Within PBEsol, tungsten on the tantalum site (W_Ta) (next to 6 Al and 6 Ta) in Ta2Al [I41/amd] (1/16 substitution) is found to have a near-Fermi-level density of states (DOS, window half-width ≈ 0.4 eV) of 0.593 states/eV per atom. BaInP(100) [Pnma] (7.6-Å-thick slab) was studied in SG4 (remark: doubtful: it includes the strain energy of another functional's geometry), where its E_surf equals 0.78 J/m^2. Carbon on the oxygen site (C_O) (6-fold site) in barium zirconate (BaZrO3) [I4/mcm] (1/24 substitution) was studied in r²SCAN, where its net magnetic moment of the simulation cell (spin only) equals 2 μB. Within optB88-vdW, zinc on the nickel site (Zn_Ni) in CdI2-type nickel dioxide (16.7% Zn substitution) is found to have a calculated largest gap near EF of 0.251 eV and a calculated energy gap between occupied and unoccupied states of 0.129 eV. Ta2Pt [I4/mmm] was studied in PET-OMAD-S (machine-learned potential), where its E_f equals -0.43 eV per atom. Within r²SCAN, VFe2Pt3 [P4/mmm] is found to have a near-Fermi-level density of states (DOS, window half-width ≈ 0.2 eV) of 0.646 states/eV per atom, a spin polarisation in the vicinity of the Fermi level of -13.60 % and a highest spin moment of any atom of 3.262 μB. RhPtNi2(110) [P4mm] (3.8-Å-thick slab) was studied in vdW-DF2, where its calculated VBM–CBM gap equals 0.00 eV. Within PBEsol, Y2PdPtAs2 [Pmc21] is found to have a mean atomic volume of 19.5 Å³/atom. Ti3Rh2Pd(101) [P4/mmm] (11.2-Å-thick slab) was studied in r²SCAN, where its WF equals 3.99 eV. Iron on the zirconium site (Fe_Zr) in c-zirconium(IV) nitride (1/12 substitution) was studied in AM05, where its net magnetic moment of the simulation cell (spin only) equals 4.07 μB and its highest spin moment of any atom equals 3.003 μB. zirconium diselenide (ZrSe2) [C2/m] was studied in PBEsol, where its calculated VBM–CBM gap equals 0.00 eV. When ZrSe2 (1T, P-3m1) is measured, the band gap is 1.1 eV. IrIn2(100) [I4/mcm] (12.8-Å-thick slab) was studied in HSE06, where its WF equals 4.01 eV. A free-standing 2D crystal of Ga6Te4SeS [Cm] (2-layer stack) was studied in r2SCAN+D3(BJ) (remark: doubtful), where its electron affinity (EA) equals 3.77 eV. MgFe2(10-10) [P63/mmc] (4.1-Å-thick slab) was studied in r2SCAN+rVV10, where its magnetic moment equals 1.83 μB/atom. Within PBEsol, Fe4Co3PtNi2 [Amm2] is found to have a magnetic moment of 1.65 μB/atom. Within HSE06, germanium on the aluminum site (Ge_Al) in VAl12 [Im-3] (1/24 substitution) is found to have an energy of substitution of 0.03 eV. Germanium on the gallium site (Ge_Ga) (site 2 of 3) in Ag3Ga2AlSe6 [I-4] (1/4 substitution) was studied in PBEsol+D3, where its calculated largest gap near EF equals 0.498 eV and its calculated energy gap between occupied and unoccupied states equals 0.000 eV. A neutral arsenic-on-phosphorus antisite (As_P) (site 2 of 3) in Al6P3As2Sb [Cm] (72 atoms/cell) was studied in PBEsol, where its calculated largest gap near EF equals 0.743 eV and its calculated energy gap between occupied and unoccupied states equals 0.743 eV. The (100) surface of MoPt8 [I4/mmm] (8.3 Å film) was studied in LDA, where its near-Fermi-level density of states (DOS, window half-width ≈ 0.2 eV) equals 1.113 states/eV per atom. Within r2SCAN+D3(BJ), vanadium on the gallium site in gallium(II) sulfide (GaS) [R-3m] (1/14 substitution) is found to have an a-axis lattice constant of 3.597 Å, a c of 23.19 Å, an average distance from the impurity site to the 4 nearest atoms of 2.369 Å and a change in cell volume per atom of 0.355 %. TiV2(110) [I4/mmm] (4.3-Å-thick slab) was studied in r²SCAN, where its calculated VBM–CBM gap equals 0.00 eV. Neutral copper at an interstitial site (Cu_i) in Ga7P6As [R3m] (42-atom supercell, referenced to the pure elements) was studied in PET-MAD-S 1.6 (machine-learned potential), where its defect formation energy equals 1.55 eV. Within vdW-DF2, a neutral missing zinc atom (v_Zn) (8-fold site) in Mg5CuZn4 [P4/mmm] (40-atom supercell, referenced to the pure elements) (remark: doubtful: it includes the strain energy of another functional's geometry) is found to have a defect formation energy of 0.12 eV. A neutral missing scandium atom (v_Sc) in cubic scandium nitride (32-atom supercell, Sc-rich conditions) was studied in MACE-MPA-0 (machine-learned potential), where its defect formation energy equals 8.49 eV.